Calculated properties

Calculations on fcc Ar (Fm-3m) with TASK yield a me* of 0.62 mₑ. Measurements on it find an electron mass of 0.5 m_e (solid, from Wannier series of Xe impurity, impurity exciton spectra).

With PBEsol, we obtain for CdGaSiN3 (Cc) a me* of 0.26 mₑ.

Calculations on Mg4Bi2O (magnesium bismuth oxide) (I4/mmm) with r2SCAN (remark: doubtful: the gap is so narrow that the bands may be inverted) yield a me* of 0.23 mₑ.

With HSE06, we obtain for ScO2 (C2/m) (+1.2% biaxial strain in the (001) plane) (remark: doubtful: the k-points may have missed a band edge, or a crossing of bands) a me* of 1.40 mₑ.